PET-OMat-S (machine-learned potential) gives LuMn2Sn2 [I4/mmm] (remark: not the ground state) a G_Hill of 22.54 GPa, an E_Hill of 60.31 GPa and a Voigt-Reuss-Hill Poisson ratio ν_VRH of 0.338.